DFT results

1. Re (rhenium) in P63/mmc, No. 194, Zn_Re at the (0001) I2 stacking fault: RPBE on r²SCAN geometries (remark: not checked against measurements; the reference site may not be converged) segregation energy at the site closest to the fault plane (negative = bound) 0.104 eV, segregation energy at the lowest-energy site near the fault (negative = bound) -0.004 eV
2. AlAs (aluminium arsenide) in F-43m, No. 216, substitutional S on the As site at the (111) intrinsic stacking fault, defect charge of +1: PBEsol on r²SCAN geometries (remark: not checked against measurements) dopant segregation energy at the site closest to the fault plane, taken from the side of the polar fault with the lower dopant energy, negative values meaning segregation is favored 0.026 eV, dopant segregation energy at the most favorable site near the fault, taken from the side of the polar fault with the lower dopant energy, negative values meaning segregation is favored 0.003 eV
3. Ti (titanium) in P63/mmc, No. 194, P_Ti at the (0001) I2 stacking fault: RPBE on r²SCAN geometries (remark: not checked against measurements) segregation energy at the site closest to the fault plane (negative = bound) -0.344 eV
4. AlN in P63mc, Zr on Al's site at the I2 stacking fault on (0001), charge +1: DFT (r2SCAN) (remark: not checked against measurements) dopant segregation energy at the site closest to the fault plane, taken from the side of the polar fault with the lower dopant energy, negative values meaning segregation is favored 0.378 eV, dopant segregation energy at the most favorable site near the fault, taken from the side of the polar fault with the lower dopant energy, negative values meaning segregation is favored 0.013 eV
5. C (carbon) in Fd-3m, No. 227, substitutional Bi on the C site at the (111) intrinsic stacking fault, defect charge of +1: PBEsol on rescaled r²SCAN geometries (VASP) (remark: not checked against measurements) segregation energy at the site closest to the fault plane (negative = bound) -0.868 eV
6. substitutional Mo on the Ni site 0.7 Å below the Ni-terminated δ-Ni2Si(100) surface, lattice constants ordered b < a < c: RPBE on rescaled rev-vdW-DF2 geometries (remark: the same calculation in rev-vdW-DF2 missed its lab check on pure metals) ΔE_seg (this site minus the equivalent site at 3.8 Å depth) 0.55 eV
7. one Ti atom filling a single Co vacancy 3.0 Å beneath the Co/Si-terminated (100) facet of CoSi: r²SCAN+rVV10 on rescaled rev-vdW-DF2 geometries (remark: the same calculation in rev-vdW-DF2 missed its lab check on pure metals; the slab may have a lower magnetic state) ΔE_seg (this site minus the equivalent site at 4.3 Å depth) -0.67 eV
8. AlP in F-43m, Ca on Al's site at the intrinsic stacking fault on (111), charge -1: r²SCAN (VASP) (remark: not checked against measurements; uncertain by about 0.005 eV from the potential step across the fault) dopant segregation energy at the site closest to the fault plane, taken from the side of the polar fault with the lower dopant energy, negative values meaning segregation is favored -0.144 eV
9. Ir in Fm-3m, interstitial N at the intrinsic stacking fault on (111): RPBE on r²SCAN geometries (remark: not checked against measurements) segregation energy at the lowest-energy site in the fault (negative = bound) -0.060 eV
10. InN in P63mc, Ga on In's site at the I1 stacking fault on (0001), charge 0: HSE06 on r²SCAN geometries (remark: not checked against measurements) segregation energy at the site closest to the fault plane (negative = bound) 0.020 eV, segregation energy at the lowest-energy site near the fault (negative = bound) 0.000 eV
11. BP (boron monophosphide) in F-43m, No. 216, substitutional Si solute on the B site at a coherent (111) twin boundary, rotational twin, charge state +1: HSE06 on r²SCAN geometries (VASP) (remark: not checked against measurements; uncertain by about 0.005 eV from the potential step across the fault) dopant segregation energy at the site closest to the fault plane, taken from the side of the polar fault with the lower dopant energy, negative values meaning segregation is favored -0.043 eV
12. Ge (germanium) in Fd-3m, No. 227, substitutional Bi solute on the Ge site at a coherent (111) twin boundary, 0 charge state, its own carrier present, heavy-doping regime: PBEsol on rescaled r²SCAN geometries (VASP) (remark: not checked against measurements) segregation energy at the site closest to the fault plane (negative = bound) -0.072 eV
13. ZnSe (zinc(II) selenide) in F-43m, No. 216, Se vacancy at the (111) intrinsic stacking fault, defect charge of 0: HSE06 on r²SCAN geometries (remark: not checked against measurements) segregation energy at the site closest to the fault plane (negative = bound) -0.005 eV, segregation energy at the lowest-energy site near the fault (negative = bound) -0.073 eV
14. Au (gold) in Fm-3m, No. 225, substitutional Re solute on the Au site at a coherent (111) twin boundary: RPBE on r²SCAN geometries (remark: not checked against measurements) segregation energy at the site closest to the fault plane (negative = bound) 0.081 eV, segregation energy at the lowest-energy site near the fault (negative = bound) 0.031 eV
15. InAs (indium(III) arsenide) in F-43m, No. 216, magnesium on an indium site at an antiphase domain boundary lying on (110), laterally displaced from the ideal structure, net charge -1 e (e > 0): PBEsol on r²SCAN geometries (remark: not checked against measurements) segregation energy at the site closest to the fault plane (negative = bound) 0.373 eV, segregation energy at the lowest-energy site near the fault (negative = bound) -0.053 eV
16. TiN (titanium mononitride) in Fm-3m, No. 225, B replacing N at the peak of the γ-surface path for a 1/2[1-10] displacement on (110): PBEsol on r²SCAN geometries (remark: not checked against measurements) segregation energy at the site closest to the fault plane (negative = bound) 0.623 eV, segregation energy at the lowest-energy site near the fault (negative = bound) -0.049 eV
17. ZnO in P63mc, Co on Zn's site at the prismatic stacking fault on (11-20), with a shift of 1/2[1-101], charge 0: DFT (r2SCAN) (remark: not checked against measurements) segregation energy at the site closest to the fault plane (negative = bound) -0.033 eV
18. Cu (copper) in Fm-3m, No. 225, La replacing Cu at the peak of the γ-surface path for a 1/6[11-2] displacement on (111): RPBE on r²SCAN geometries (remark: not checked against measurements) segregation energy at the site closest to the fault plane (negative = bound) -0.265 eV
19. Ru in P63/mmc, interstitial N at the coherent twin boundary on (10-11): DFT (r2SCAN) (remark: not checked against measurements) segregation energy at the lowest-energy site in the fault (negative = bound) -0.642 eV
20. Zr (zirconium) in P63/mmc, No. 194, Ga_Zr at the (0001) I2 stacking fault: RPBE on r²SCAN geometries (remark: not checked against measurements) segregation energy at the site closest to the fault plane (negative = bound) -0.213 eV
21. AlSb (aluminium antimonide) in F-43m, No. 216, substitutional Y on the Al site at the (111) intrinsic stacking fault, defect charge of 0: r²SCAN (VASP) (remark: not checked against measurements) segregation energy at the site closest to the fault plane (negative = bound) -0.133 eV, change in the fault energy per 1% of sites (of the Al sites, estimated for a dilute random solution) -1.9 mJ/m²
22. GaP (gallium(III) phosphide) in F-43m, No. 216, substitutional Cd solute on the Ga site at a coherent (111) twin boundary, rotational twin, charge state -1: HSE06 on r²SCAN geometries (VASP) (remark: not checked against measurements; uncertain by about 0.005 eV from the potential step across the fault) dopant segregation energy at the site closest to the fault plane, taken from the side of the polar fault with the lower dopant energy, negative values meaning segregation is favored -0.029 eV
23. MoSi2 (moly disilicide) in I4/mmm, No. 139, Ni replacing Mo at a stacking fault with (110) fault plane, rigid-body shift (1/4)[1-11]: PBEsol on r²SCAN geometries (remark: not checked against measurements) segregation energy at the site closest to the fault plane (negative = bound) 0.531 eV, segregation energy at the lowest-energy site near the fault (negative = bound) -0.159 eV
24. SiC (carborundum) in F-43m, No. 216, substitutional Si solute on the C site at a coherent (111) twin boundary, rotational twin, charge state 0: DFT (r2SCAN) (remark: not checked against measurements) segregation energy at the site closest to the fault plane (negative = bound) 0.002 eV, segregation energy at the lowest-energy site near the fault (negative = bound) -0.025 eV, Δγ per 1% of sites (dilute random solution estimate) 0.9 mJ/m²
25. Ag (elemental silver) in Fm-3m, No. 225, substitutional Li solute on the Ag site at a coherent (111) twin boundary: PBEsol on r²SCAN geometries (remark: not checked against measurements) segregation energy at the site closest to the fault plane (negative = bound) -0.006 eV
26. InSb (indium(III) antimonide) in F-43m, No. 216, substitutional Si on the In site at the (111) intrinsic stacking fault, defect charge of +1: PBEsol on rescaled r²SCAN geometries (VASP) (remark: not checked against measurements; the reference site may not be converged; uncertain by about 0.005 eV from the potential step across the fault) dopant segregation energy at the site closest to the fault plane, taken from the side of the polar fault with the lower dopant energy, negative values meaning segregation is favored 0.005 eV, dopant segregation energy at the most favorable site near the fault, taken from the side of the polar fault with the lower dopant energy, negative values meaning segregation is favored 0.000 eV
27. Si (elemental silicon) in Fd-3m, No. 227, Pt interstitial at the (111) intrinsic stacking fault, defect charge of 0: PBEsol on rescaled r²SCAN geometries (VASP) (remark: not checked against measurements) segregation energy at the lowest-energy site in the fault (negative = bound) -0.378 eV
28. Ge replacing one Rh atom at a depth of 0.5 Å in Si-terminated RhSi(011) (MnP structure), off-site relaxation of Ge, indices for a cell with b < a < c: r²SCAN+rVV10 on rescaled rev-vdW-DF2 geometries (remark: the same calculation in rev-vdW-DF2 missed its lab check on pure metals; metastable, as the impurity lies lower away from the site; reference state: a whole plane shifted sideways, so it may depend on the slab's size; reference state: metastable, as a structure with a displaced host atom lies lower) ΔE_seg (this site minus the equivalent site at 3.3 Å depth) -1.11 eV
29. Al (aluminium) in Fm-3m, No. 225, substitutional Sb solute on the Al site at a coherent (111) twin boundary: PBEsol on rescaled r²SCAN geometries (VASP) (remark: not checked against measurements) segregation energy at the site closest to the fault plane (negative = bound) -0.103 eV
30. Rh (metallic rhodium) in Fm-3m, No. 225, substitutional Sb on the Rh site at the (111) intrinsic stacking fault: PBEsol on r²SCAN geometries (remark: not checked against measurements) segregation energy at the site closest to the fault plane (negative = bound) -0.094 eV
31. RhAl (rhodium aluminide) in Pm-3m, No. 221, zirconium on a rhodium site at an antiphase domain boundary lying on (110), R = 1/2[1-11], after in-plane sliding away from the ideal structure: RPBE on r²SCAN geometries (remark: not checked against measurements) segregation energy at the site closest to the fault plane (negative = bound) -1.205 eV
32. GaAs in F-43m, P on As's site at the intrinsic stacking fault on (111), charge 0: r²SCAN (VASP) (remark: not checked against measurements) segregation energy at the site closest to the fault plane (negative = bound) 0.008 eV, segregation energy at the lowest-energy site near the fault (negative = bound) 0.000 eV